Calculated properties

incorporated water (one molecule, as H2O or two hydroxyls) in InGaZnO4 glass cooled at 270 K ps⁻¹, at a site beside a void where it rests at charge 0 as two hydroxyls, with O bonded to Ga at 1.97 Å, In at 2.31 Å, In at 2.33 Å, and O bonded to Ga at 1.94 Å, In at 2.22 Å by r2SCAN meta-GGA (remark: a learned potential made the glass; not checked against measurements, and a related check on crystals missed; one site in one model) → energy of the dissociated state (two OH groups) relative to the molecular state -0.48 eV
BHF_ads on molybdenum (321) by rev-vdW-DF2 (remark: this method missed its lab check) → formation energy relative to BH3(g), HF(g) and H2(g) -3.18 eV
monoclinic HfO2, B(Hf) defect, charge -1, C1 symmetry, local vibrational mode: the 3rd highest of 3, mostly of atoms other than the defect's B by r2SCAN meta-GGA (remark: its lab check passed, but had no case like this) → change in harmonic wavenumber when the defect's boron-11 atom is replaced by boron-10 1.4 1/cm
am-SiO2 with a surface concentration of 4.1 Si-CH3 moieties per nm², O atom (bonded to C and Al, and to Si of the surface) of intact adsorbed AlMe2(OiPr), surface concentration Γ = 0.69 nm⁻² by HSE06 ΔSCF on r²SCAN+rVV10 geometries (remark: not checked against measurements; one small patch, and a learned potential made the glass) → ΔBE(O 1s) vs. O bonded to C and Al in AlMe2(OiPr)(g) 1.18 eV
interstitial H in amorphous In-Ga-O with an In/Ga atomic ratio of 2/1, sample average by HISS + transition-state theory with r²SCAN prefactors (remark: a learned potential made the glass; the activation energy is too high, to judge by measurements) → Arrhenius activation energy of the defect diffusivity (q = +1, 100–400 °C) 1.41 eV
gas-phase dissociative electron attachment e⁻ + TeCl(SMe) → Te(SMe) + Cl⁻ by CCSD(T)//ωB97X-D3(BJ) (remark: not checked against measurements) → thermochemical threshold at 0 K -0.95 eV
the gas-phase dissociative ionization e⁻ + TeH(SMe) → Te(SMe) + H⁺ + 2 e⁻ by CCSD(T)//ωB97X-D3(BJ) (remark: not checked against measurements) → thermochemical threshold at 0 K 16.15 eV
zinc-blende BP, As(B) defect, q = +1, 1 unpaired spin, defect density 1e20 cm⁻³, without phonon-carrier scattering by r²SCAN + T-matrix and Boltzmann transport (remark: this method missed its lab check on dopants that give free carriers; leaves out scattering by the defect's spin or reorientation) → average phonon-defect scattering rate at 1.5 THz due to the mass difference only 0.16 ns⁻¹, average phonon-defect scattering rate at 2 THz due to the mass difference only 0.58 ns⁻¹, average phonon-defect scattering rate at 3 THz due to the mass difference only 4.3 ns⁻¹, average phonon-defect scattering rate at 4 THz due to the mass difference only 27 ns⁻¹, average phonon-defect scattering rate at 6 THz due to the mass difference only 250 ns⁻¹, average phonon-defect scattering rate at 8 THz due to the mass difference only 84 ns⁻¹
La,Ti-codoped polar orthorhombic (Pca2_1) Hf0.5Zr0.5O2 with La on 6.25% and Ti on 3.12% of the cation sites and compensating vacancies on 1.56% of the O sites, σ = 0, Zr15Hf14La2TiO63 SQS (one configuration), monodomain, direction 1 = longest axis, direction 3 = +P defined from the fluorite structure by r2SCAN meta-GGA (remark: not checked against measurements) → stiffness tensor element c44 81 GPa, stiffness tensor element c55 65 GPa, stiffness tensor element c66 104 GPa
adsorbed H atom on the Pd(100) surface, H at 1.6 at./nm², strongest binding site by rev-vdW-DF2 → wavenumber ν̃ of the lowest of three localised hydrogen vibrations in a static lattice 228 1/cm, H vib. freq. (fixed host, 2nd highest of 3 modes) 1154 1/cm, vibrational wavenumber of H in the frozen host (highest of its three modes) 1210 1/cm
MgO, Pt(Mg) defect, +2 charge state, 1 × 10²⁰ defects per cm³, excluding phonon scattering by free carriers by PBEsol (partly with r²SCAN force constants) + T-matrix and Boltzmann transport (remark: the same calculation in r2SCAN missed its lab check on dopants that give free carriers; the defect's scattering is probably a little low) → mode-averaged phonon-defect scattering rate at ν = 2 THz 7.0 ns⁻¹, mode-averaged phonon-defect scattering rate at ν = 3 THz 73 ns⁻¹, mode-averaged phonon-defect scattering rate at ν = 4 THz 390 ns⁻¹, mode-averaged phonon-defect scattering rate at ν = 6 THz 130 ns⁻¹, mode-averaged phonon-defect scattering rate at ν = 8 THz 84 ns⁻¹, mode-averaged phonon-defect scattering rate at ν = 12 THz 180 ns⁻¹
bare Ru(0001) slab, HfCl4 adsorbed on a full inhibitor layer of isopropanol (bound by iPrOH → C3H7O* + ½ H2; 3.8 per nm²), surface cell area 1.57 nm², p = 10 Pa by transition-state theory on optB88-vdW//r²SCAN+rVV10 (remark: not checked against measurements; it binds more strongly between the inhibitors; rates may be too high at low temperature; with estimated vibrations) → log₁₀ of the equilibrium fractional surface coverage of the undissociated molecule at 250 °C, reactions excluded -8.5
hydroxylated anatase TiO2(001), with 4.7 terminal OH per nm², Cl atom (in Cl3Ti; bonded to Ti; one of 2 alike) of the adsorbed product of the step O-H* + TiCl4 → O-TiCl3* + HCl, coverage 0.78 per nm² by PBEsol ΔSCF on r²SCAN+rVV10 geometries (remark: not checked against measurements; the real surface's full reconstruction is left out; the product may have lower forms) → Cl 2p3/2 BE shift (reference: Cl attached to Ti in TiCl4 vapor) -2.08 eV
Ir–F bond scission in IrF* to give Ir* and F* on Si-modified Ir(111) (16.5 Si adatoms per nm²), lateral cell area: 1.03 nm² by RPBE//rev-vdW-DF2 (remark: this method puts whole depositions too far uphill; the surface itself rearranges; the layer rearranges into a lower form than its reference; the layer has a lower arrangement that the search missed; the layer is metastable) → energy of reaction with all species adsorbed separately -1.46 eV
gaseous ZnMe(OCH2CF3), name: methyl(2,2,2-trifluoroethoxo)zinc by B2GP-PLYP-D3(BJ)//ωB97X-D3(BJ) (remark: not checked against measurements) → IE_v 10.23 eV, AIE 9.74 eV, electron affinity (adiabatic) 0.13 eV, anion VDE 1.19 eV
a-Al2O3 with an OH site density of 7.2 sites/nm², reaction HfCl4 → HfCl3* + Cl*, surface cell area 1.11 nm², p = 10 Pa by transition-state theory on rev-vdW-DF2//r²SCAN+rVV10 (remark: this method missed its lab check on sticking probabilities; includes a surface proton's move; one patch of a glass that a learned potential made; other bonds change too; the product can fall back, so it assumes a further step that takes 1 s; the product is barely a minimum; the slab has a lower form) → log10 of the net rate per site in s⁻¹ at 150 °C, ignoring competing reactions -0.8, log10 of the net rate per site in s⁻¹ at 250 °C, ignoring competing reactions -0.7, log10 of the net rate per site in s⁻¹ at 350 °C, ignoring competing reactions -0.6, log10 of the net rate per site in s⁻¹ at 450 °C, ignoring competing reactions -0.9